| formula | symmetry | functional | energy distance of the closest Weyl or Dirac node from EF (HSE06) [eV] | Weyl node separation (nodes closest to EF, HSE06) [Å⁻¹] | common logarithm of the number of conduction electrons per cubic centimetre at room temperature at the HSE06 level | smallest HSE06 gap on a spherical surface surrounding the Weyl or Dirac crossing closest to the Fermi energy [eV] | distance between the Fermi level and the nearest Dirac point by HSE06 [eV] |
|---|---|---|---|---|---|---|---|
| tetragonal Pt3Ge | I4/mcm, No. 140 | HSE06 with spin-orbit coupling | 0.09 | 0.00 | 20.32 | 0.072 | 0.09 |